Computed values

scandium indium nitride ScIn₂N₃ (P-3m1), (10-10) facet, thickness t = 11.3 Å
functional: HSE06
remark: doubtful: it includes the strain energy of another functional's geometry
surface energy: 2.87 J/m²

MnP-type ZrTe (Pnma), (110) facet, thickness t = 6.7 Å
functional: PET-MAD-S 1.6 (machine-learned potential)
remark: doubtful: the cells may differ in a second way, such as a distortion that only some of them made, so their differences needn't come from the stated change
surface energy: 1.07 J/m²

Ca2ScPd3 (P4/mmm), (101) surface, 9.6 Å film
functional: optB86b-vdW
remark: doubtful: it includes the strain energy of another functional's geometry
surface energy: 1.39 J/m²

La6CSb2 (Fm-3m), (111) surface, 5.8 Å film
functional: PBEsol
surface energy: 0.73 J/m²

Sc2GeTe4 (P-1), (001) surface, 19.2 Å film
functional: PBEsol
surface energy: 0.92 J/m²

Rh3Sn (Pm-3m), (111) surface, 4.5 Å film
functional: WC
remark: doubtful: it includes the strain energy of another functional's geometry
surface energy: 1.63 J/m²

Sr5Si4 (C2/m), (010) surface, 4.8 Å film
functional: LDA
remark: doubtful: it includes the strain energy of another functional's geometry
surface energy: 0.94 J/m²

Ti₄CrPd₃ intermetallic (P4/mmm), (110) facet, thickness t = 6.2 Å
functional: MACE-MPA-0 (machine-learned potential)
surface energy: 1.77 J/m²